Calculated properties

- Si–O bond cleavage in the silicon oxynitride cluster model SiF3-OSi(NH2)3 by OH⁻ in aqueous solution, 1 M etchant, 3 more waters treated explicitly, associative channel: ωB97M-V/SMD//B3LYP-D4 (remark: this method missed its lab check) electronic energy of the reactant complex relative to the isolated reactants -35.6 kJ mol⁻¹, electronic energy of intermediate 1 (adduct) referenced to the infinitely separated reactants -62.6 kJ mol⁻¹, ΔE(TS2, 2 H transfers) relative to separated reactants -59.4 kJ mol⁻¹, E_elec rel. to isolated reactants (2nd intermediate, adduct) -161.1 kJ mol⁻¹, electronic energy of transition state 3, where the silicon–oxygen bond forms, relative to infinitely separated reactants -119.1 kJ mol⁻¹, electronic energy ΔE of the third reaction intermediate (adduct) measured from the separated reactants -130.1 kJ mol⁻¹
- acid hydrolysis of the B-O bond in B(OH)2-OSi(OH)3 (a borosilicate glass cluster model) with H3O⁺ in aqueous solution, no further explicit waters, etchant at 1 mol/L, associative path: ωB97M-V/SMD//B3LYP-D4 (remark: this method missed its lab check; with so few waters the separated reactants lie too high, so the etchant seems too reactive) electronic energy of the reactant complex relative to the isolated reactants -48.4 kJ mol⁻¹, E_el(TS1, B-O formation) − E_el(separated reactants) 27.6 kJ mol⁻¹, relative electronic energy of the adduct intermediate (separated reactants set to zero) 10.3 kJ mol⁻¹, ΔE_elec of the B–O bond-breaking transition state TS2 vs. separated reactants 11.9 kJ mol⁻¹, electronic energy change from the isolated reactants to the product complex -20.9 kJ mol⁻¹